crystal  symmetry  method  remark  net spin moment [μB per atom]
ZnCr₂O₂Cl₄  Cm  r²SCAN  the magnetic order is undecided  0.67
KAs₂Te  C2/m  r2SCAN+rVV10  -  0.00
NaH₂PO₄  Fdd2  r2SCAN+rVV10  -  0.00
PbSn₃O₈  Cmmm  r2SCAN+rVV10  -  0.00
Ba₃EuBr₄F₄  P4mm  r²SCAN  -  0.58
MnRh3Si2  P21/m  r²SCAN  -  0.00
As₄O₆  R3c  HSE06+D3  -  0.00
ThPd  Pnma  GGA-PBE  -  0.00